Task: estimate the optB86b-vdW on r²SCAN geometries result for Mn on B's site in TiB2 [P6/mmm] (rich limits set by the pure elements or spontaneous vacancies, ignoring other compounds) (remark: not checked against measurements; may not be converged with the cell's size).
Answer: solution energy (Ti-rich, Mn from bulk Mn) 4.23 eV and solution energy (B-rich, Mn from bulk Mn) 5.87 eV

Task: estimate the harmonic transition-state theory on RPBE//rev-vdW-DF2 result for the reaction Ru(Me-amd)2* + O* → Ru(CH3NC(CH3)NCH2)(Me-amd)* + OH* on Ru(10-15) (Me-amd: N,N'-dimethylacetamidinate) (remark: the barrier may be far too high, as the path may not begin at the reactant's lowest pose).
Answer: log10 of the forward rate constant in s⁻¹ (200 °C, per site at unit coverages) -5.8, log10 of the forward rate constant in s⁻¹ (300 °C, per site at unit coverages) -2.6, log10 of the forward rate constant in s⁻¹ (400 °C, per site at unit coverages) -0.4 and log10 of the backward rate constant in s⁻¹ (300 °C, per site at unit coverages) -2.3

Task: estimate the r²SCAN+rVV10//rev-vdW-DF2 result for Si2Cl6* → 2 SiCl3* on Si-terminated tetragonal MoSi2(112) with 12.1 F/nm² preadsorbed (simulation cell of 1.24 nm² in the surface plane) (remark: the same calculation in rev-vdW-DF2 missed its lab check on clean surfaces' barriers; the surface itself rearranges; may include a further rebuilding of the surface; only an estimate, as no saddle converged).
Answer: activation barrier from the adsorbed reactant 3.06 eV and energy of the transition state relative to the gas-phase reactant 2.35 eV

Task: estimate the HSE06-D3(BJ) result for the band of the bend of OH bonded to Si (mixed with the Si-O stretch of OH bonded to Si; 2 modes per cell) at the reacting site before the step O-HfBr3* + NH3 → O-HfBr2(NH2)* + HBr (earlier: HfBr4 binds at O-H and loses Br as HBr) on low-cristobalite SiO2(101) (single-silanol coverage: 4.9 nm⁻²) (lateral cell size 1.6 nm²) (remark: not checked against measurements).
Answer: infrared intensity (per cell, field normal to the surface) 150 km/mol